First-principles data

According to r2SCAN+SOC, Cd replacing Ti in Pd2 Ti1 in #139 (x_Cd = 11.1%) has a density of states within about 0.4 eV of the Fermi level of 0.591 states/eV per atom.
At the HSE06 level, TiMo3Al12 in Cm (remark: doubtful: the average over energy may be far from the value at the Fermi level itself, and can even change the other way) shows a density of states within about 0.4 eV of the Fermi level of 0.278 states/eV per atom.
At the HSE06 level, Ge8 Nb1 Ni4 Ta1 Zr2 in #107 (remark: doubtful: a missing or small moment may come from starting with too little spin, or none) shows a density of states within about 0.4 eV of the Fermi level of 0.495 states/eV per atom.
According to r2SCAN+SOC, Ge replacing In (next to 2 N) in As1 In4 N3 in #25 (substitution level 1/16) has a density of states within about 0.4 eV of the Fermi level of 0.077 states/eV per atom.
At the PBEsol level, P replacing O (next to 6 La) in Cd1 La3 O4 in #221 (x_P = 25%) shows a density of states within about 0.4 eV of the Fermi level of 0.353 states/eV per atom.
At the r2SCAN+rVV10 level, Au1 Ba1 Mg2 Si1 in #42 shows a density of states within about 0.4 eV of the Fermi level of 0.399 states/eV per atom.
At the HSE06 level, PdAu9Ag2 in P4/mmm shows a density of states within about 0.4 eV of the Fermi level of 0.242 states/eV per atom.
According to LDA (VWN), Ca3 Fe1 O1 in #221 has a density of states within about 0.4 eV of the Fermi level of 1.359 states/eV per atom, a spin polarisation near the Fermi level of -62.23 % and a largest spin moment on one atom of 2.783 μB.
According to r2SCAN+SOC, C3 Hf2 N1 V2 in #47 has a density of states within about 0.4 eV of the Fermi level of 0.522 states/eV per atom.
According to r2SCAN, Sn replacing Si (9-fold site) in La1 Pd6 Si4 in #187 (substitution level 1/12) has a density of states within about 0.4 eV of the Fermi level of 0.424 states/eV per atom.
According to PBEsol, P replacing Si (site 6 of 9) in C1 Si9 Sn2 in #156 (substitution level 1/27) has a density of states within about 0.4 eV of the Fermi level of 0.227 states/eV per atom.
At the r2SCAN level, a neutral Y-site vacancy in Ni3 Si2 Y1 in #194 (calculated in a cell of 36 atoms) shows a density of states within about 0.4 eV of the Fermi level of 0.549 states/eV per atom.
At the optPBE-vdW level, Au1 Ti2 V1 in #131 shows a density of states within about 0.4 eV of the Fermi level of 1.075 states/eV per atom.
According to WC, Ag replacing Ru in Al4 Ni2 Rh1 Ru1 in #123 (substitution level 1/4) has a density of states within about 0.4 eV of the Fermi level of 0.453 states/eV per atom.
According to HSE06, Br replacing S (next to 3 Ba and 3 Y) in Ba1 S3 Y2 in #164 (x_Br = 8.33%) has a density of states within about 0.4 eV of the Fermi level of 0.323 states/eV per atom.
According to HSE06, a neutral Al-on-Rh antisite in Al3 Hf2 Ni1 Rh2 Ti1 in #38 (calculated in a cell of 27 atoms) has a density of states within about 0.4 eV of the Fermi level of 0.259 states/eV per atom.